Zr$_{3}$GeO$_{8}$(101) [I$\bar{4}$2m] with a tungsten mononitride (0001) [P$\bar{6}$m2] overlayer; r2SCAN+rVV10 with HSE06 band edges (remark: this method failed a lab check: a barrier's change between two metals on one substrate); barrier height Φ$_{Bn}$ 1.57 eV; barrier height Φ$_{Bp}$ 4.14 eV
calcium cyanamide (01$\bar{1}$2) [R$\bar{3}$m] with a Ti$_{3}$InN(100) [Pm$\bar{3}$m] overlayer; r2SCAN+rVV10 with HSE06 band edges (remark: this method failed a lab check: a barrier's change between two metals on one substrate); barrier height Φ$_{Bn}$ 2.34 eV; barrier height Φ$_{Bp}$ 2.52 eV
boron nitride (0001) [P6$_{3}$/mmc] with a platinum(111) [Fm$\bar{3}$m] overlayer; r2SCAN+rVV10 with HSE06 band edges (remark: this method failed a lab check: a barrier's change between two metals on one substrate); barrier height Φ$_{Bn}$ 3.75 eV; barrier height Φ$_{Bp}$ 1.77 eV
I-4 Ni3P(110) on Fd-3m Ge(100); r2SCAN+rVV10 with HSE06 band edges (remark: this method failed a lab check: a barrier's change between two metals on one substrate); barrier height Φ$_{Bn}$ 0.807 eV; barrier height Φ$_{Bp}$ -0.136 eV
molybdenum disulfide (0001) [R3m] with a tungsten disilicide (101) [I4/mmm] overlayer; r2SCAN+rVV10 with HSE06 band edges (remark: this method failed a lab check: a barrier's change between two metals on one substrate); barrier height Φ$_{Bn}$ 0.866 eV; barrier height Φ$_{Bp}$ 0.545 eV
NaScO$_{2}$(10$\bar{1}$4) [R$\bar{3}$m] with a tin(110) [I4$_{1}$/amd] overlayer, coincidence cell 2; r2SCAN+rVV10 with HSE06 band edges (remark: this method failed a lab check: a barrier's change between two metals on one substrate); barrier height Φ$_{Bn}$ 2.83 eV; barrier height Φ$_{Bp}$ 2.96 eV
calcium orthostannate (010) [Pbam] with a lanthanum(0001) [P6$_{3}$/mmc] overlayer; r2SCAN+rVV10 with HSE06 band edges (remark: this method failed a lab check: a barrier's change between two metals on one substrate); barrier height Φ$_{Bn}$ 0.155 eV; barrier height Φ$_{Bp}$ 4.32 eV
titanium(0001) bonded to β-YF3-structured yttrium fluoride (010); r2SCAN+rVV10 with HSE06 band edges; barrier height Φ$_{Bn}$ 3.05 eV
Re(0001) on Ca-ended CaZrO3(010) (orthorhombic perovskite structure); r2SCAN+rVV10 with HSE06 band edges; barrier height Φ$_{Bn}$ 1.73 eV
Fm-3m Al(110) on Im-3 IrP3(110), fit 2; r2SCAN+rVV10 with HSE06 band edges (remark: this method failed a lab check: a barrier's change between two metals on one substrate); barrier height Φ$_{Bn}$ 0.864 eV; barrier height Φ$_{Bp}$ -0.168 eV
monolayer phosphorene on RuAl(110); r2SCAN+rVV10 with HSE06 band edges (remark: the sheet didn't stay whole; this method failed a lab check: a barrier's change between two contacts, against spectra); barrier height Φ$_{Bn}$ 0.393 eV; barrier height Φ$_{Bp}$ 1.12 eV
lanthanum/gallium antimonide (100) interface; r2SCAN with HSE06 band edges (remark: this method failed a lab check: a barrier's change between two contacts on one III–V crystal; this method failed a lab check: a barrier's change between two nitrides or other such compounds on Si or Ge); barrier height Φ$_{Bn}$ 0.0491 eV; barrier height Φ$_{Bp}$ 0.488 eV
Ca$_{2}$ZnN$_{2}$(001) [I4/mmm] with a Cu$_{6}$Sn$_{5}$(001) [C2/c] overlayer; r2SCAN+rVV10 with HSE06 band edges (remark: this method failed a lab check: a barrier's change between two metals on one substrate); barrier height Φ$_{Bn}$ 0.654 eV; barrier height Φ$_{Bp}$ 0.945 eV
Im-3m Cr(100) on P63/mmc InSe(0001); r2SCAN+rVV10 with HSE06 band edges (remark: this method failed a lab check: a barrier's change between two metals on one substrate); barrier height Φ$_{Bn}$ 0.627 eV; barrier height Φ$_{Bp}$ 0.494 eV
Fm-3m Cu(110) on F-43m ZnTe(110); r2SCAN+rVV10 with HSE06 band edges (remark: this method failed a lab check: a barrier's change between two metals on one substrate); barrier height Φ$_{Bn}$ 0.955 eV; barrier height Φ$_{Bp}$ 1.08 eV
indium fluoride (0001) [R$\bar{3}$c] with a silver(111) [Fm$\bar{3}$m] overlayer; r2SCAN+rVV10 with HSE06 band edges (remark: this method failed a lab check: a barrier's change between two metals on one substrate); barrier height Φ$_{Bn}$ 1.42 eV; barrier height Φ$_{Bp}$ 5.02 eV
Fm-3m Au(100) on I-42d AgAlSe2(110), fit 3; r2SCAN+rVV10 with HSE06 band edges (remark: this method failed a lab check: a barrier's change between two metals on one substrate); barrier height Φ$_{Bn}$ 1.04 eV; barrier height Φ$_{Bp}$ 1.27 eV
calcium zirconate (010) [Pnma] with an iron(100) [Im$\bar{3}$m] overlayer; r2SCAN+rVV10 with HSE06 band edges (remark: this method failed a lab check: a barrier's change between two metals on one substrate); barrier height Φ$_{Bn}$ 1.70 eV; barrier height Φ$_{Bp}$ 3.93 eV
I4/mcm Ir3Si(101) on Pnma YScO3(110); r2SCAN+rVV10 with HSE06 band edges (remark: this method failed a lab check: a barrier's change between two metals on one substrate); barrier height Φ$_{Bn}$ 3.21 eV; barrier height Φ$_{Bp}$ 3.09 eV
Pm-3m TiRe(110) on C2/m Al2O3(100); r2SCAN+rVV10 with HSE06 band edges (remark: this method failed a lab check: a barrier's change between two metals on one substrate); barrier height Φ$_{Bn}$ 2.07 eV; barrier height Φ$_{Bp}$ 4.57 eV
thorium dioxide (111) [Fm$\bar{3}$m] with a tungsten(110) [Im$\bar{3}$m] overlayer, coincidence cell 2; r2SCAN+rVV10 with HSE06 band edges (remark: this method failed a lab check: a barrier's change between two metals on one substrate); barrier height Φ$_{Bn}$ 2.16 eV; barrier height Φ$_{Bp}$ 3.87 eV
Fm-3m ScSe(100) on Fdd2 TiP2S6(100); r2SCAN+rVV10 with HSE06 band edges (remark: this method failed a lab check: a barrier's change between two metals on one substrate); barrier height Φ$_{Bn}$ 0.459 eV; barrier height Φ$_{Bp}$ 1.87 eV
indium(101)/monolayer tungsten diselenide; r2SCAN+rVV10 with HSE06 band edges (remark: this method failed a lab check: a barrier's change between two contacts, against spectra); barrier height Φ$_{Bn}$ 0.485 eV; barrier height Φ$_{Bp}$ 1.26 eV
zirconia(001) [P4$_{2}$/nmc] with a SrNbO$_{3}$(101) [Pnma] overlayer; r2SCAN+rVV10 with HSE06 band edges (remark: this method failed a lab check: a barrier's change between two metals on one substrate); barrier height Φ$_{Bn}$ 0.773 eV; barrier height Φ$_{Bp}$ 4.92 eV